Calculated properties

PET-OMAD-S (machine-learned potential) run on Zn2Pt2Ba (I4/mmm, tetragonal) finished: enthalpy of formation = -0.58 eV/atom
PET-OMat-S (machine-learned potential) run on ordered Mg0.25Zn0.75O (R-3m, rhombohedral), at 8 GPa finished: κl,avg (300 K) = 6.389 W/mK, κL perpendicular to c at 300 K = 7.130 W/mK, κph ∥ c at 300 K = 4.908 W/mK, direction-averaged lattice contribution to the thermal conductivity at 300 K with every element isotopically pure = 6.492 W/mK
optB88-vdW run on ScYO3 (Imma, orthorhombic) (remark: doubtful: it includes the strain energy of another functional's geometry) finished: enthalpy of formation = -3.85 eV/atom
SCAN+rVV10 run on In3AgAs2Te2 (P-4m2, tetragonal) finished: enthalpy of formation = -0.28 eV/atom
optPBE-vdW run on vulcanite CuTe (Pmmn), +4.5% biaxial strain in the (001) plane (remark: doubtful) finished: energy difference ΔE with respect to the unstrained lattice = 18.54 meV/atom
HSE06 run on La3PSeS (C2, monoclinic) finished: calculated band gap Eg = 0.00 eV
r2SCAN run on NbYO4 (P2/c, monoclinic) finished: density = 5.565 g/cm^3, average nearest-neighbor distance ⟨dNN⟩ = 1.969 Å, a = 5.107 Å, b-axis lattice constant = 5.432 Å, c-axis lattice parameter = 5.314 Å, angle β between the conventional lattice vectors a and c = 95.65 degrees [observed: NbYO4 (C2/c): density = 5.52 g/cm³]
PBEsol run on Ta4GaSiN2 (P-6m2) finished: C33 = 367.5 GPa, C44 = 151.8 GPa, ν (Hill average) = 0.329, longitudinal wave velocity of the polycrystalline aggregate = 5.251 km/s, transverse acoustic velocity vT in polycrystalline form = 2.653 km/s, θD from the mean sound velocity = 374.1 K
PBEsol run on Sr2RhGaN (P4/mmm) finished: electronic DOS in a window of about ±0.2 eV centered on the Fermi energy = 0.585 states/eV per atom, modulus of rigidity (Hill average) = 30.87 GPa, Young's modulus (Voigt–Reuss–Hill average) = 80.67 GPa, C11 = 112.3 GPa, C12 = 13.69 GPa, C13 = 40.99 GPa
r2SCAN run on TaPdGe (P63mc) finished: volume = 15.9 Å^3/atom
MACE-MPA-0 (machine-learned potential) run on Sr2PtRh3 (R-3m) finished: bulk elastic modulus = 107 GPa
r2SCAN run on Ga4PAs2Sb (I-4), -3% uniaxial strain along [110] finished: lowest q = 0 optical phonon frequency ν_opt (minus sign if imaginary) = 77.53 1/cm